r2SCAN run on CuAg2Se (space group No. 12) finished: V/N = 18 Å^3/atom
r2SCAN run on AlB2As3 (space group No. 186) finished: V/N = 17 Å^3/atom
SCAN run on CdSn2Se3 (space group No. 71) finished: V/N = 26 Å^3/atom
r2SCAN+D3(BJ) run on diphosphorus trisulfide (space group No. 14) finished: V/N = 22 Å^3/atom
HSE06 run on BaPt2As (space group No. 122) finished: V/N = 28 Å^3/atom
r2SCAN run on RaPb2P2 (space group P-3m1) finished: V/N = 32 Å^3/atom
rVV10 run on Fe3SiTe2 (space group No. 194) finished: V/N = 19 Å^3/atom
BLYP run on Mg3N2 (space group P-3m1), +3% biaxial strain in the (11-20) plane finished: V/N = 12 Å^3/atom
r2SCAN run on IrCo2CuAl4 (space group No. 166) (remark: doubtful: the cells may be in different spin or electronic states, so their differences needn't come from the stated change) finished: V/N = 12 Å^3/atom
PBEsol run on B8 barium monoxide, at 12 GPa finished: V/N = 18 Å^3/atom
HSE06 run on MgMnMo2O8 (space group No. 3) finished: V/N = 11 Å^3/atom
PET-OMAD-S (machine-learned potential) run on LaLiCdAs2 (space group No. 156), +0.75% biaxial strain in the (0001) plane finished: V/N = 23 Å^3/atom
PBEsol run on Co2NiIn2 (space group No. 160) finished: V/N = 14 Å^3/atom
r2SCAN run on Sn4SiGe3 (space group R3m) finished: V/N = 28 Å^3/atom
PBE+U run on KCdCoF6 (space group No. 74) finished: V/N = 15 Å^3/atom
r2SCAN run on Ca2Ni2O5 (space group P4/mmm) finished: V/N = 11 Å^3/atom